Simulation summary

Crystal	Case	Method	Remark	net Rh growth per cycle at 300 °C [atoms/nm²]
thermal ALD of Rh on the Rh(100) surface from alternating pulses of [RhCl(PF3)2]2 and HCOOH	doses: 10 Pa for 2 s then 100 Pa for 10 s, with 5 s purges	a mean-field microkinetic model on RPBE//rev-vdW-DF2 (worse than guessing on published processes)	this model missed its lab check; self-limited growth	5.9